First-principles data

r²SCAN on HSE06 geometries predicts that a missing carbon atom next to boron substituting for carbon in 4H-carborundum (4H, q = 0, S = 1/2, C(k)–C(k) sites, approx. C1 symmetry) has a net spin on all the B atoms of 0.00 electrons, a net spin on all the C atoms of 0.29 electrons and a net spin on all the Si atoms of 0.70 electrons.
HSE gives indium at a substitutional site next to boron at a substitutional site in diamond cubic elemental silicon (S = 1/2 center, net charge -1, symmetry ~C3v) a net spin on all the B atoms of 0.31 electrons, a net spin on all the In atoms of 0.12 electrons and a net spin on all the Si atoms of 0.57 electrons.
PBEsol on HSE06 geometries gives boron substituting for silicon in hafnium(IV) silicate (#141) (charge +1, spin 1, about C2v symmetry) (remark: a lower, rearranged state exists; another electronic state than HSE06's) a net spin on all the B atoms of -0.03 electrons, a net spin on all the Hf atoms of -0.03 electrons, a net spin on all the O atoms of 2.06 electrons and a net spin on all the Si atoms of 0.00 electrons.
r²SCAN on HSE06 geometries gives a nitrogen–boron divacancy in zinc-blende boron nitride (q = +2, S = 1, approx. C3v) a net spin on all the B atoms of -0.05 electrons and a net spin on all the N atoms of 2.05 electrons.
HSE gives boron substituting for germanium in hexagonal germanium oxide (q = 0, S = 1/2, approximately C1 symmetry) a net spin on all the B atoms of 0.00 electrons, a net spin on all the Ge atoms of -0.01 electrons and a net spin on all the O atoms of 1.01 electrons.
r²SCAN on HSE06 geometries predicts that a missing nitrogen atom next to boron substituting for silicon in beta-trisilicon tetranitride (defect charge -1, S = 1/2, N position (3 × Si, d_avg = 1.73 Å), ~Cs point symmetry) (remark: this charge is never the stable one) has a net spin on all the B atoms of 0.01 electrons, a net spin on all the N atoms of 0.28 electrons and a net spin on all the Si atoms of 0.71 electrons.
r²SCAN on HSE06 geometries predicts that nitrogen substituting for oxygen next to boron substituting for silicon in alpha-quartz silicon(IV) oxide (#154) (q = -1, S = 1/2, approximately C1 symmetry) has a net spin on all the B atoms of -0.01 electrons, a net spin on all the N atoms of 0.86 electrons, a net spin on all the O atoms of 0.12 electrons and a net spin on all the Si atoms of 0.02 electrons.
DD-PBE0 on HSE06 geometries gives B on Ge's site next to interstitial H in zinc-blende SiGe (F-43m) (an ordered alloy, charge -1, spin 1/2, about C3v symmetry) (remark: this charge is never the stable one; probably depends on the cell's size) a net spin on all the B atoms of 0.09 electrons, a net spin on all the Ge atoms of 0.24 electrons, a net spin on all the H atoms of 0.06 electrons and a net spin on all the Si atoms of 0.61 electrons.
r²SCAN on HSE06 geometries predicts that B on Ge's site next to a vacancy of Ge in diamond-cubic Ge (Fd-3m) (at the measured lattice, charge 0, spin 1/2, about Cs symmetry) (remark: sensitive to the k-mesh) has a net spin on all the B atoms of 0.01 electrons and a net spin on all the Ge atoms of 0.99 electrons.
DD-PBE0 on HSE06 geometries gives a missing gallium atom next to boron substituting for gallium in hexagonal gallium mononitride (spin-1 center in the -1 charge state, symmetry close to C1) a net spin on all the B atoms of -0.01 electrons, a net spin on all the Ga atoms of -0.01 electrons and a net spin on all the N atoms of 2.02 electrons.
PBEsol on HSE06 geometries gives boron substituting for hafnium in monoclinic hafnium dioxide (#14) (spin-1 center in the +1 charge state, symmetry close to C1) (remark: a lower, rearranged state exists) a net spin on all the B atoms of 0.00 electrons, a net spin on all the Hf atoms of -0.05 electrons and a net spin on all the O atoms of 2.05 electrons.